crystal, symmetry, case, functional, remark, result
baddeleyite-type hafnium dioxide, -, "substitutional P impurity at the Hf site (P_{Hf}), charge -1, P relaxed off the site", r²SCAN + T-matrix, not checked against measurements; the defect's scattering is probably a little low; a charged defect's resonance can depend on the cell's size; the host's anharmonic force constants fit less well than usual, "lowest resonant phonon-scattering frequency (sharp or broad, from the scattering phase shifts) 4.5 THz"
HfSiO4, I41/amd, "B on Si's site next to Y on Hf's site, charge 0, Cs symmetry, local vibrational mode: the 3rd highest of 3, in a phonon gap", HSE06 at r²SCAN's lattice, "its lab check passed, but had no case like this", harmonic wavenumber 841 cm-1
hexagonal InN (P63mc) in which O substitutes for 2.78% of the N (dopant concentration 8.9×10²⁰ cm⁻³), -, "periodic array of neutral dopants, at the undoped r2SCAN lattice, no spin-orbit coupling", r²SCAN, not checked against measurements, "band velocity relative to the undoped band's (corrected for the array's band folding, at the Fermi surface) 0.99; spectral weight kept by the unfolded band (at the Fermi surface) 97 %; share of the band on O (at the Fermi surface) 1.6 %; share of the band on the replaced atom before doping (at the Fermi surface) 1.7 %"
pristine (0001) facet of Co, -, "ordered monolayer of the thiol C6H5F9S (R-SH → RS* + ½ H2, R = 1H,1H,2H,2H-perfluorohexyl), 3.17 molecules per nm², 1 per cell", rev-vdW-DF2, this kind of calculation missed its lab check; such tilts were far too large, tilt of the tails from the surface normal 40 degrees
"Mo(110), with half a layer of O in threefold hollows (2×1)", -, "Cl atom (bonded to W, and to 3 Mo of the surface) of intact adsorbed WCl5, coverage 0.89 per nm²", r²SCAN+rVV10, "partly dissociated, with a bond stretched by over 18%; at best metastable, as a reacted form is lower", bond length Cl-W 2.65 Å; shortest bond length Cl-Mo (to the surface) 2.57 Å; longest bond length Cl-Mo (to the surface) 2.82 Å; height above the adsorbate-free surface's top heavy atom 1.0 Å
4H-silicon carbide, -, "substitutional Mg impurity at the Si site neighboring a F interstitial defect (Mg_{Si}–F_{i}), 4H polytype, charge 0, spin 1/2, on the quasi-cubic site of Si, about Cs symmetry, nucleus: C with 3 Si at 1.85 to 1.86 Å and 1 Mg at 2.19 Å, with the most spin", r²SCAN on HSE06 geometries, -, net spin on the atom (in its Voronoi cell) 0.584 electrons
dissociation of adsorbed AlH2F into AlH2* and F* on Al-terminated NiAl(100), -, -, RPBE//rev-vdW-DF2, -, activation barrier from the adsorbed reactant 0.55 eV; energy of the transition state relative to the gas-phase reactant -1.63 eV
amorphous InGaZnO4 surface model (OH coverage = 6.9 nm⁻²), -, "band of the O-H stretch of OH bonded to Ga and In (one mode per cell) at the reacting site before the step O-H* + TiCl4 → O-TiCl3* + HCl, 1.2 nm² cell", rev-vdW-DF2, "not checked against measurements; one small patch, and a learned potential made the glass", "infrared intensity (per cell, field normal to the surface) 11 km/mol"
Ru(C6H6)(chd) adsorbed on Al-terminated RuAl(100) precovered with 1.9 CH3CH(CH2)CH3 per nm², -, "1.61 nm² cell, chd: 1,3-cyclohexadiene", r²SCAN+rVV10//rev-vdW-DF2, the same calculation in rev-vdW-DF2 missed its lab check on clean surfaces; it binds differently on the clean surface, change in adsorption energy from the clean surface (positive if weaker) 0.01 eV
a free-standing (010) film of 6 cation layers cut from antipolar orthorhombic (Pbca) Hf0.5Zr0.5O2, -, "indexed on a 10.0 × 5.2 × 5.1 Å cell, Hf and Zr in alternate planes, with 2 × (O replaced by 2 F) on each face per 51 Å² cell", r²SCAN+rVV10, not checked against measurements; the k-mesh can miss a band edge, "electron affinity (from the bulk band edge, face with the higher vacuum level) 3.93 eV; electron affinity (from the bulk band edge, face with the lower vacuum level) 3.76 eV"
bare rutile SnO2(110), -, "ordered monolayer of the carboxylic acid C3H6O2 (R-COOH → RCOO* + H*, R = ethyl, H* on a surface anion), 2.33 molecules per nm², 1 per cell", r²SCAN+rVV10 on rev-vdW-DF2 geometries, not checked against measurements; sensitive to the slab's thickness, "reaction energy per molecule (from the uncoated surface and the gas, negative if favourable) -3.03 eV"
"bare (0001) surface of α-quartz SiO2, capped by siloxane (Si–O–Si) bridges", -, "etch step (*O)3SiF + HF(g) + HF(g) → (*O)2SiF2 + *OH + HF(g) (HF breaking the Si-O back bond, with a second HF as the proton's relay; once the site has reacted with 1 HF), 1.44 nm² cell", RPBE//r²SCAN+rVV10, not checked against measurements, "co-adsorption energy of both molecules before reaction (negative if bound) -0.20 eV; reaction energy (from the separated reactants to the separated products) 0.44 eV; reaction energy (from the separated reactants to the separated products, at the best site found) -0.07 eV; reaction energy (from the separated reactants to the adsorbed products, before desorption) 0.37 eV"
the reaction CH2OH* → HCHO* + H* on Rh(100), -, -, optB88-vdW//rev-vdW-DF2, not checked against measurements, reaction energy (each species adsorbed separately) -0.42 eV
a-In-Zn-O (cation ratio In:Zn = 5:1), -, "O atom (bonded to 3 In and 1 Zn; 3.36 Å from the defect) at an O vacancy (charge +2; the missing O was bonded to 3 In; nearest metals In at 1.9 Å, In at 2.0 Å, In at 2.2 Å, In at 3.7 Å and In at 3.9 Å)", r²SCAN, "not checked against measurements; a learned potential made the glass; without the cell's charged background, about 0.2 eV higher per unit of positive charge; with the core hole its sign may differ", initial-state O 1s binding-energy shift (relative to its element's mean in the defect-free film) 0.69 eV; initial-state O 1s binding-energy shift (relative to the same atom without the defect) 0.00 eV
corundum (aluminium oxide), -, "substitutional La impurity at the Al site neighboring a Cu interstitial defect (La_{Al}–Cu_{i}), charge 0, spin 1/2, about C1 symmetry, nucleus: La with 9 O at 2.15 to 2.95 Å, part of the defect, 2.78 Å from the atom with the most spin", DD-PBE0 on HSE06 geometries, hardly checked against measurements for such a metal; this charge is never the stable one; the isotropic part lacks core polarization, isotropic ¹³⁹La hyperfine coupling a 125 MHz; axial ¹³⁹La hyperfine coupling b (A∥ = a + 2b) 20.3 MHz
SiF3 adsorbate on Si-terminated TaSi2(10-12) bearing 3.9 Cl atoms nm⁻², -, 1.53 nm² cell, r²SCAN+rVV10//rev-vdW-DF2, the same calculation in rev-vdW-DF2 missed its lab check on clean surfaces, "formation energy (against HF(g), SiH4(g) and H2(g)) -4.72 eV; change in adsorption energy from the clean surface (positive if weaker) 0.00 eV"
a-In-Zn-O (cation ratio In:Zn = 1:3), -, "Zn atom (bonded to 4 O; 2.87 Å from the defect) at an O vacancy (charge +2; the missing O was bonded to 1 In and 3 Zn; nearest metals Zn at 2.4 Å, In at 2.4 Å, Zn at 2.5 Å, Zn at 2.7 Å and Zn at 2.9 Å)", LAK on r²SCAN geometries, such values missed their lab check; a learned potential made the glass, quadrupole coupling C_Q of ⁶⁷Zn 31.9 MHz
abstraction reaction NH2 + Ir(Me-amd)(CO)2 → NH3 + Ir(CH3NC(CH3)NCH2)(CO)2 (gas phase), -, "Me-amd: N,N'-dimethylacetamidinate", PBE0-D3(BJ)//ωB97X-D3(BJ), the same calculation in ωB97M-V missed its lab check on transition metals' reaction enthalpies, reaction enthalpy at 298 K -81.5 kJ/mol
Si–Si bond cleavage in the silicon cluster model SiH2(OH)-SiH3 by OH⁻ in the presence of N(CH3)4⁺ in aqueous solution, -, "3 further explicit waters, etchant at 1 mol/L, its parts already together, associative path", ωB97M-V/C-PCM//B3LYP-D4, this method missed its lab check, "Gibbs energy barrier at 25 °C (largest rise from the reactants or any minimum reached first) 49.9 kJ/mol; log10 of the Eyring rate per bond in s⁻¹ (25 °C, 1 mol/L of preassociated etchant) 4.0"
Mg_Si substitutional defect at the (131) twin boundary in C54-type TiSi2, -, "most stable site, one solute atom per 0.73 nm², with a the shortest axis and c the longest", r²SCAN, -, shortest Mg-Si distance from the solute 2.61 Å; shortest Mg-Ti distance from the solute 2.78 Å; Bader charge of the Mg solute 1.55 e; Voronoi volume of the Mg solute 15.2 Å³
clean GaP(110) surface, -, "etch step *Ga + *PH2 + HBr(g) → *Ga-Br + PH3(g) (HBr turning PH2 into PH3; once the site has reacted with 2 HBr), 1.25 nm² cell", ωB97M-V//r²SCAN+rVV10, not checked against measurements; a higher saddle may lie on the way; the saddle covers only a later part of the step; the saddle covers only part of the step, reverse barrier (from the adsorbed products) 0.96 eV
germanium monotelluride (GeTe), R3m, "brittle cleavage parallel to the (0001) crystallographic plane, polar rhombohedral structure, cut between atomic planes 2.24 Å apart, with Ge outermost on one side and Te on the other", PBEsol on rescaled r²SCAN geometries, not checked against measurements, "peak traction (in rigid separation, estimated at r2SCAN's peak opening) 4.32 GPa"
the reaction CH3CH2OH* → CH3CHOH* + H* on Ru(0001) precovered with 2.5 acac per nm², -, "1.59 nm² cell, acac: acetylacetonate", r²SCAN+rVV10//rev-vdW-DF2, the same calculation in rev-vdW-DF2 missed its lab check on clean surfaces' barriers; the clean surface's cell may differ in width, "energy of the transition state less that on the clean surface, both relative to the gas 0.18 eV"
amorphous indium gallium zinc oxide with an atomic ratio of In:Ga:Zn = 1:4:1, -, "O atom (bonded to 2 Ga and 2 Zn; 2.60 Å from the defect) at interstitial H (charge -1; as H on metal; nearest metals Ga at 1.6 Å, Zn at 1.8 Å, Ga at 2.8 Å, Ga at 2.9 Å and Ga at 3.0 Å)", r²SCAN, "not checked against measurements; a learned potential made the glass; usually not the lowest form at this charge; without the cell's charged background, about 0.2 eV higher per unit of positive charge; with the core hole its sign may differ", initial-state O 1s binding-energy shift (relative to its element's mean in the defect-free film) -0.69 eV; initial-state O 1s binding-energy shift (relative to the same atom without the defect) -0.29 eV